DFT results

[LDA] Pca2_1 ZrO₂:(La,Si) with 6.25% La and 3.12% Si on the cation sublattice and 1.56% charge-compensating V_O on the O sublattice, stress-free, one quasi-random Zr29La2SiO63 cell, uniform polarization reversal with oxygen crossing the cation planes, through Pbcm (remark: not checked against measurements): switching barrier = 118.7 meV per formula unit, energy of the reversed state relative to the start, with the dopants left in place = 29.1 meV per formula unit, spontaneous polarization (half the charge switched along c) = 74.3 μC/cm²
[LDA] wurtzite Al₀.₆₇Sc₀.₃₃N with 12.5% La on the cation sublattice, stress-free, one quasi-random Al26Sc16La6N48 cell, lowest unconstrained path found for polarization reversal in 48 formula units (remark: not checked against measurements): switching barrier = 40.1 meV per formula unit
[HSE06 on r2SCAN+rVV10 geometries] Lu/Nb co-substituted Pca2₁ HfO₂ (Lu on 6.25% of cation sites, Nb on 6.25% of cation sites), stress-free, one quasi-random Hf28Lu2Nb2O64 cell, uniform polarization reversal through the tetragonal structure (remark: not checked against measurements): switching barrier = 63.3 meV per formula unit
[PBEsol] polar orthorhombic (Pca21) ZrO2 with Ge on 6.25% of the cation sites, (001) film at +2% biaxial strain, one quasi-random Zr30Ge2O64 cell, lowest unconstrained path found for polarization reversal in 32 formula units (remark: not checked against measurements; the path passes a structure below both polar states; its saddle is one of uniform reversal): switching barrier = 0.4 meV per formula unit
[r2SCAN] wurtzite AlN with 66.7% Ga on the cation sublattice, stress-free, one quasi-random Ga32Al16N48 cell, uniform polarization reversal through the layered hexagonal structure (remark: not checked against measurements): switching barrier = 441.9 meV per formula unit, energy of the reversed state relative to the start, with the dopants left in place = 0.1 meV per formula unit
[HSE06 on r2SCAN+rVV10 geometries] Pca2₁ Hf₀.₂₅Zr₀.₇₅O₂ with an uncompensated oxygen-vacancy concentration of 4.69% of the O sublattice, stress-free, one quasi-random Zr24Hf8O61 cell, uniform polarization reversal with oxygen crossing the cation planes, through Pbcm (remark: not checked against measurements): switching barrier = 146.9 meV per formula unit
[r2SCAN+rVV10] HfO₂:Ba (Pca2₁, 3.12% cation-site substitution, 1.56% of O sites vacant for charge balance), (001) film at -1% biaxial strain, one quasi-random Hf31BaO63 cell, lowest unconstrained path found for polarization reversal in 32 formula units (remark: not checked against measurements; the path passes a structure below both polar states): switching barrier = 33.7 meV per formula unit
[r2SCAN+rVV10] wurtzite AlN with 33.3% Gd on the cation sublattice, (0001) film at +2% biaxial strain, one quasi-random Al32Gd16N48 cell, lowest unconstrained path found for polarization reversal in 48 formula units (remark: not checked against measurements): switching barrier = 31.2 meV per formula unit
[r2SCAN] La/F co-substituted polar orthorhombic Hf₀.₅Zr₀.₅O₂, La at 6.25% of the cation sublattice and F at 3.12% of the anion sublattice, stress-free, one quasi-random Hf15Zr15La2O62F2 cell, uniform polarization reversal through the tetragonal structure (remark: not checked against measurements): switching barrier = 50.8 meV per formula unit, energy of the reversed state relative to the start, with the dopants left in place = 14.0 meV per formula unit, spontaneous polarization (half the charge switched along c) = 46.3 μC/cm²
[HSE06 on r2SCAN+rVV10 geometries] wurtzite GaN with Sc on 41.7% of the cation sites, (0001) film at +3% biaxial strain, one quasi-random Ga28Sc20N48 cell, lowest unconstrained path found for polarization reversal in 48 formula units (remark: not checked against measurements): switching barrier = 51.5 meV per formula unit
[PBEsol] polar orthorhombic (Pca21) HfO2, (111) film at +3% biaxial strain, uniform polarization reversal through the tetragonal structure (remark: not checked against measurements; the tetragonal structure is no minimum here, so the path may pass by others): switching barrier = 48.2 meV per formula unit, spontaneous polarization (half the charge switched along c) = 45.0 μC/cm²
[r2SCAN] wurtzite GaN co-doped with Mg (4.17% of cation sites) and Ti (4.17% of cation sites), stress-free, one quasi-random Ga44Mg2Ti2N48 cell, lowest unconstrained path found for polarization reversal in 48 formula units (remark: not checked against measurements): switching barrier = 106.8 meV per formula unit